crystal, symmetry, case, theory, remark, result
rhombohedral tantalum diselenide (TaSe2), #166, "nanosheet, 3-layer stack", vdW-DF2, -, N(E) within ~0.2 eV of EF 0.700 states/eV per atom
Ba2Bi5As, Cm, -, MACE-MPA-0 (machine-learned potential), -, K0 29 GPa
tetragonal Cr5CuSe8, #119, "Zn atom occupying a Cr lattice site (4-fold site), 1 out of 10", HSE06 hybrid DFT, -, substitution energy E_sub -0.2 eV
monoclinic FeMn2(001) surface, #15, thickness t = 3.9 Å, r²SCAN+rVV10, -, electron work function 5.2 eV
orthorhombic CoGa4Mg2Pd7Sc2, #74, widely separated impurity pair, r2SCAN meta-GGA, -, d_min(Co–Co) 5.384 Å
rhombohedral ordered Sr0.5Ca0.5F, #166, "O atom occupying a F lattice site, dopant: O, 25%", DFT (PBEsol), "doubtful: the average over energy may be far from the value at the Fermi level itself, and can even change the other way", N(E) within ~0.4 eV of EF 0.263 states/eV per atom
monoclinic HfS3Se3Ti2, #8, -, PET-MAD-S 1.6 (machine-learned potential), doubtful: it includes the strain energy of another functional's geometry, ΔHf -1.5 eV/atom
Cu2InZr, -, "slab model of the (110) surface, t ≈ 9 Å, outermost Cu atoms replaced with Co", DFT (PBEsol), -, electron work function 4.0 eV
trigonal MoNb2S8Sn, #156, "Bi atom occupying a Nb lattice site (site 2 of 2), 1 out of 6", r²SCAN+D3(BJ), doubtful, net magnetic moment of the simulation cell (spin only) 2.231 Bohr magnetons
orthorhombic AuLa4Pt3, #25, "neutral La vacancy defect (next to 7 Pt), 32-atom supercell", HSEsol, -, N(E) within ~0.4 eV of EF 0.626 states/eV per atom
cubic Al8FeRu3Ti4, #215, -, AM05, doubtful, average electron effective mass 2.98 m_0
hexagonal CaZn2, #194, -, HSE06 hybrid DFT, -, N(E) within ~0.4 eV of EF 0.385 states/eV per atom
rhombohedral C3NNb2Ti2, #166, -, HSE06 hybrid DFT, -, calculated band gap 0.0 eV
monoclinic Ag2La2Sn3, #11, "neutral Sn vacancy defect (6-fold site), 28-atom supercell", HISS, -, N(E) within ~0.4 eV of EF 0.282 states/eV per atom
Zr2VS4Te2, -, "P substituting for Te (next to 2 V and 1 Zr) in a sheet, 1 in 6", r2SCAN meta-GGA, doubtful, electron work function 5.7 eV
monoclinic Ag3CuSb4, #8, -, r²SCAN-L, doubtful: it includes the strain energy of another functional's geometry, ΔHf 0.2 eV/atom
monoclinic GeSc5Se5(100) surface, #12, thickness t = 11.4 Å, r²SCAN+SOC, doubtful: it includes the strain energy of another functional's geometry, γ_surf 1.3 J/m²
orthorhombic In3MgSc4, #51, -, DFT (PBEsol), -, N(E) within ~0.4 eV of EF 0.832 states/eV per atom
rhombohedral AlBa2Zn(11-20) surface, #160, thickness t = 6.7 Å, DFT (PBEsol), -, N(E) within ~0.2 eV of EF 1.123 states/eV per atom
monoclinic Cd3S4Te2Zn3, #8, "neutral Te vacancy defect (next to 1 Cd and 3 Zn), 36 atoms per supercell, pure elements as reference", AM05, doubtful: it includes the strain energy of another functional's geometry, formation enthalpy 2.1 eV
monoclinic MgN6Ti5(010) surface, #12, thickness t = 13.4 Å, SevenNet-0 (machine-learned potential), -, γ_surf 2.6 J/m²
Fe2Ir4Pt3, C2/m, -, r2SCAN meta-GGA, not the ground state, N(E) within ~0.4 eV of EF 0.879 states/eV per atom; spin polarization near EF 1.23 %; maximum spin magnetic moment on a single atom 3.389 Bohr magnetons
orthorhombic CGe5Si, #44, "In atom occupying a Ge lattice site (site 7 of 10), dopant: In, 10%", r²SCAN+SOC, doubtful, N(E) within ~0.4 eV of EF 0.133 states/eV per atom
Hf2Zn3, -, "slab model of the (001) surface, slab thickness of about 8 Å", r2SCAN meta-GGA, -, electron work function 4.4 eV
trigonal NNbTa, #164, "W atom occupying a Nb lattice site, 1 out of 8", r²SCAN+SOC, -, substitution energy E_sub 1.6 eV
tetragonal Ba2LaRh(100) surface, #129, thickness t = 6.1 Å, DFT (PBEsol), -, γ_surf 0.6 J/m²
Fe2Pt3Ni, P4/mmm, "(101) surface, 10.4 Å film", HSE06 hybrid DFT, -, calculated band gap 0.0 eV
Nb2IrAl3, -, "(10-10) film, about 9 Å thick (on the ordered crystal's own axes), with Co for the outermost Al", HISS, doubtful, electron work function 4.0 eV
Rb2Ag2GeS4, C2/c, -, DD-RSH-CAM, -, calculated largest gap near EF 4.053 eV; calculated occupied-unoccupied gap 4.053 eV
triclinic ordered Ru2Si0.75Ge2.25, #1, -, r2SCAN meta-GGA, -, mean bond length at the Si site for 2-fold coordination 2.377 Å
RuAsSe, P21, "(100) surface, 11.2 Å film", HSE06 hybrid DFT, -, ionisation energy 5.5 eV
tetragonal YC2, I4/mmm, "S substituting for C, 6.25% S", r²SCAN+SOC, -, N(E) within ~0.4 eV of EF 0.236 states/eV per atom